{"formula": "Mg3Cr2Si3O12", "sg": "Ia-3d", "xc": "r²SCAN+U", "shear modulus [GPa]": 68.7, "modulus of elasticity in tension [GPa]": 181, "negative ratio of transverse to axial strain": 0.32, "ρ [g/cc]": 3.85, "bulk modulus under hydrostatic loading [GPa]": 164, "AU": 0.18, "experiment": "density = 3.852 g/cm³ (knorringite, 298 K)"}
{"formula": "AgMn₂InTe₄", "sg": "I-42m", "xc": "r²SCAN+rVV10", "shear modulus [GPa]": 12.5, "modulus of elasticity in tension [GPa]": 34.1, "negative ratio of transverse to axial strain": 0.37, "ρ [g/cc]": 5.46, "bulk modulus under hydrostatic loading [GPa]": 43.2, "AU": 0.82}
{"formula": "Sc₄MgIr₂", "sg": "R-3m", "xc": "DFT-r2SCAN", "shear modulus [GPa]": 21.3, "modulus of elasticity in tension [GPa]": 59.9, "negative ratio of transverse to axial strain": 0.41, "ρ [g/cc]": 7.07, "bulk modulus under hydrostatic loading [GPa]": 107, "AU": 1.6}
{"formula": "LiSr₃AuO₆", "sg": "R-3c", "xc": "DFT-r2SCAN", "shear modulus [GPa]": 55.3, "modulus of elasticity in tension [GPa]": 141, "negative ratio of transverse to axial strain": 0.27, "ρ [g/cc]": 6.19, "bulk modulus under hydrostatic loading [GPa]": 102, "AU": 0.10}
{"formula": "SrNi2Sn2O7", "sg": "I4/mmm", "xc": "r²SCAN+U", "shear modulus [GPa]": 87.3, "modulus of elasticity in tension [GPa]": 223, "negative ratio of transverse to axial strain": 0.28, "ρ [g/cc]": 6.44, "bulk modulus under hydrostatic loading [GPa]": 167, "AU": 0.15}
{"formula": "YbCdGe", "sg": "P-62m", "xc": "DFT-r2SCAN", "shear modulus [GPa]": 40.5, "modulus of elasticity in tension [GPa]": 99.9, "negative ratio of transverse to axial strain": 0.23, "ρ [g/cc]": 8.91, "bulk modulus under hydrostatic loading [GPa]": 62.6, "AU": 0.06}
{"formula": "chalcopyrite MgSiP₂", "sg": "I-42d", "xc": "DFT-r2SCAN", "shear modulus [GPa]": 37.7, "modulus of elasticity in tension [GPa]": 97.5, "negative ratio of transverse to axial strain": 0.29, "ρ [g/cc]": 2.28, "bulk modulus under hydrostatic loading [GPa]": 78.1, "AU": 1.3, "experiment": "density = 2.296 g/cm³ (chalcopyrite, X-ray)"}
{"formula": "YZr₃", "sg": "Cmcm", "xc": "DFT-r2SCAN", "shear modulus [GPa]": 42.8, "modulus of elasticity in tension [GPa]": 108, "negative ratio of transverse to axial strain": 0.27, "ρ [g/cc]": 5.94, "bulk modulus under hydrostatic loading [GPa]": 77.6, "AU": 0.07}